MgHg2Te3 [Cc, no. 9]
functional: r²SCAN+rVV10
ω_max: 262 cm⁻¹
frequency of the highest longitudinal optical (LO) mode at the Γ point: 262 cm⁻¹
⟨ω_ph⟩: 109 cm⁻¹
Debye temperature from the mean lattice vibrational frequency: 209 K
widest phononic band gap: 102 cm⁻¹
energy of zero-point lattice vibrations: 20.3 meV atom⁻¹

MgCdTe2 [Cm, no. 8]
functional: r²SCAN+rVV10
distance between the nearest magnesium and tellurium atoms: 2.78 Å
distance between the nearest cadmium and tellurium atoms: 2.82 Å

La3BeCrS7 [P63, no. 173]
functional: DFT-r2SCAN
root-mean-square displacement of La along one axis at 0 K: 0.038 Å
root-mean-square displacement of Be along one axis at 0 K: 0.070 Å
root-mean-square displacement of Cr along one axis at 0 K: 0.042 Å
root-mean-square displacement of S along one axis at 0 K: 0.052 Å

Sr3Rh8B6 [Fmmm]
functional: r²SCAN + spin-orbit coupling
remark: The undoped crystal's own electrons and holes change the coefficient by 10 μV/K or more up to 10²¹ per cm³ at 300 K, up to 10²¹ at 600 K and up to 10²¹ at 900 K, and the second set's often at heavier doping and lower temperature too. Those values, of which some even have their sign reversed, hang on the overlap, and on giving electrons and holes the same relaxation time. r2SCAN can close a real gap. HSE06 gives these bands no gap
intrinsic a-axis conductivity per unit relaxation time (σ_a/τ) at T = 300 K: 230 ×10¹⁸ per Ω m s
intrinsic a-axis conductivity per unit relaxation time (σ_a/τ) at T = 600 K: 230 ×10¹⁸ per Ω m s
intrinsic a-axis conductivity per unit relaxation time (σ_a/τ) at T = 900 K: 230 ×10¹⁸ per Ω m s
intrinsic σ/τ along b at 300 K: 200 ×10¹⁸ per Ω m s
intrinsic σ/τ along b at 600 K: 190 ×10¹⁸ per Ω m s
intrinsic σ/τ along b at 900 K: 190 ×10¹⁸ per Ω m s

Tl2TiF6 [P-3m1, no. 164], positive charge carriers (holes)
functional: r²SCAN + spin-orbit coupling
thermoelectric power (TEP) at 900 K with doping of 1e+18 per cubic centimetre: 837 μV K⁻¹
thermoelectric power (TEP) at 900 K with doping of 1e+19 per cubic centimetre: 639 μV K⁻¹
thermoelectric power (TEP) at 900 K with doping of 1e+20 per cubic centimetre: 441 μV K⁻¹
thermoelectric power (TEP) at 900 K with doping of 1e+21 per cubic centimetre: 243 μV K⁻¹

HgZnS2 [Cm, no. 8]
functional: DFT-r2SCAN
ω_max: 328 cm⁻¹
frequency of the highest longitudinal optical (LO) mode at the Γ point: 328 cm⁻¹
⟨ω_ph⟩: 178 cm⁻¹
Debye temperature from the mean lattice vibrational frequency: 341 K
widest phononic band gap: 28 cm⁻¹
energy of zero-point lattice vibrations: 33.0 meV atom⁻¹

DyPdPb [P-62m, no. 189]
functional: DFT-r2SCAN
pressure derivative of the highest mode frequency: 3.4 cm-1/GPa
mode Grüneisen parameter γ(ω_max): 2.20
lowest mode Grüneisen parameter γ_i, excluding modes below 50 cm-1: 1.5
bulk modulus (K): 93 GPa

Sc3SiS2 [Immm, no. 71]
functional: DFT-r2SCAN
resistivity ρ at 300 K: 17.0 μΩ·cm

Ca3SbP [Pnma, no. 62], temp. 300 K
functional: r²SCAN+rVV10
cubic anharmonic force as a percentage of the harmonic force at classical thermal displacements: 19
percentage contribution of four-phonon processes to the scattering of heat-carrying phonons: 15
coherence contribution to lattice thermal conductivity in percent: 18

silicon dioxide [Ibam, no. 72], O 1s core level, reference: IrO2, in space group 136
functional: DFT-r2SCAN
binding energy relative to the valence band maximum: 529.61 eV
core-level ΔE_b: -0.39 eV
core-level shift in the initial-state approximation: -3.84 eV
screening correction to the initial-state core-level shift: 3.44 eV

thallium oxalate [P21/c, no. 14], electrons as charge carriers
functional: HSE06 + spin-orbit coupling
thermoelectric power (TEP) at 300 K with doping of 1e+18 per cubic centimetre: -604 μV K⁻¹
thermoelectric power (TEP) at 300 K with doping of 1e+19 per cubic centimetre: -408 μV K⁻¹
thermoelectric power (TEP) at 300 K with doping of 1e+20 per cubic centimetre: -227 μV K⁻¹
thermoelectric power (TEP) at 300 K with doping of 1e+21 per cubic centimetre: -96 μV K⁻¹

holmium orthophosphate [I41/amd, no. 141], temp. 600 K
functional: DFT-r2SCAN
lattice thermal conductivity κ_L: 7.7 W/mK
isotopically pure lattice thermal conductivity: 7.7 W/mK
lattice thermal conductivity κ_L for 100 nm grains: 5.3 W/mK
thermal diffusivity due to phonons: 2.5 mm²/s
volumetric specific heat at constant volume: 3.06 MJ/(m³ K)
heat-capacity-weighted anharmonic phonon linewidth as a percentage of frequency: 2.2

InAsO3 [R3m, no. 160]
functional: DFT-r2SCAN
rms vibrational amplitude of indium in the c direction at 298 K: 0.088 Å
298 K rms displacement ⟨u_⊥c²⟩^(1/2) of indium atoms: 0.084 Å
rms vibrational amplitude of arsenic in the c direction at 298 K: 0.087 Å
298 K rms displacement ⟨u_⊥c²⟩^(1/2) of arsenic atoms: 0.102 Å
rms vibrational amplitude of oxygen in the c direction at 298 K: 0.103 Å
298 K rms displacement ⟨u_⊥c²⟩^(1/2) of oxygen atoms: 0.117 Å

zinc(II) selenide [R3m, no. 160], positive charge carriers (holes)
functional: HSE06 + spin-orbit coupling
thermoelectric power (TEP) at 300 K with doping of 1e+18 per cubic centimetre: 492 μV K⁻¹
thermoelectric power (TEP) at 300 K with doping of 1e+19 per cubic centimetre: 300 μV K⁻¹
thermoelectric power (TEP) at 300 K with doping of 1e+20 per cubic centimetre: 134 μV K⁻¹
thermoelectric power (TEP) at 300 K with doping of 1e+21 per cubic centimetre: 34 μV K⁻¹

Ta3SBr7 [Cm]
functional: r²SCAN + spin-orbit coupling
remark: The undoped crystal's own electrons and holes change the coefficient by 10 μV/K or more up to 10¹⁸ per cm³ at 600 K and up to 10¹⁹ at 900 K, and the second set's often at heavier doping and lower temperature too. Those values, of which some even have their sign reversed, hang on the gap, and on giving electrons and holes the same relaxation time. r2SCAN usually makes a gap too narrow. HSE06 gives these bands a gap of 1.58 eV; The holes are so heavy that they may hop rather than move in bands, which the calculation assumes
intrinsic electrical conductivity in the most conductive direction divided by the relaxation time at 600 K: 0.0011 ×10¹⁸ per Ω m s
intrinsic electrical conductivity in the most conductive direction divided by the relaxation time at 900 K: 0.034 ×10¹⁸ per Ω m s
electrical conductivity divided by relaxation time (undoped, second-best conducting axis, 600 K): 0.00058 ×10¹⁸ per Ω m s
electrical conductivity divided by relaxation time (undoped, second-best conducting axis, 900 K): 0.019 ×10¹⁸ per Ω m s
σ/τ (no doping, third principal direction, T = 600 K): 0.00035 ×10¹⁸ per Ω m s
σ/τ (no doping, third principal direction, T = 900 K): 0.011 ×10¹⁸ per Ω m s

Ag2SiP2 [I-42d, no. 122]
functional: HSE06 + spin-orbit coupling
intrinsic conductivity per unit relaxation time (σ/τ) at T = 300 K: 6.3e-06 ×10¹⁸ per Ω m s
intrinsic conductivity per unit relaxation time (σ/τ) at T = 600 K: 0.0069 ×10¹⁸ per Ω m s
intrinsic conductivity per unit relaxation time (σ/τ) at T = 900 K: 0.092 ×10¹⁸ per Ω m s

PrZn2Al2 [I4/mmm, no. 139]
functional: DFT-r2SCAN
Pr phonon band center: 109 cm⁻¹
Zn phonon band center: 151 cm⁻¹
Al phonon band center: 240 cm⁻¹

RbNdW2O8 [C2/c]
functional: DFT-r2SCAN
specific heat at constant volume at 298 K: 0.313 kJ/(kg K)

La3UO6Cl3 [P63/m], at 600 K
functional: DFT-r2SCAN
lattice thermal conductivity κ_L: 1.1 W/mK
isotopically pure lattice thermal conductivity: 1.1 W/mK
lattice thermal conductivity κ_L for 100 nm grains: 1.0 W/mK
thermal diffusivity due to phonons: 0.46 mm²/s
volumetric specific heat at constant volume: 2.32 MJ/(m³ K)
heat-capacity-weighted anharmonic phonon linewidth as a percentage of frequency: 6.5

monoclinic gadolinium orthoniobate
functional: DFT-r2SCAN
mean CLTE (100 K): 6.2 10⁻⁶/K
mean CLTE (200 K): 9.6 10⁻⁶/K
mean CLTE (300 K): 10.9 10⁻⁶/K
mean CLTE (400 K): 11.6 10⁻⁶/K
mean CLTE (500 K): 11.9 10⁻⁶/K

RbGaCr2O8 [C2/m]
functional: DFT-r2SCAN
ε_s: 7.4

Sc4Bi3Te [Cmmm]
functional: r²SCAN+rVV10
remark: without LO-TO splitting
ω_max(Γ): 227 cm⁻¹

D0a NbNi3
functional: DFT-r2SCAN
Nb phonon band center: 182 cm⁻¹
Ni phonon band center: 198 cm⁻¹

Ge2B2O5 [P1, no. 1]
functional: DFT-r2SCAN
remark: signs depend on the cell's orientation
piezo constant e21: 0.14 C/m2
piezo constant e22: 0.47 C/m2
piezo constant e23: 0.13 C/m2
piezo constant e24: -0.02 C/m2
piezo constant e25: -0.13 C/m2
piezo constant e26: -0.19 C/m2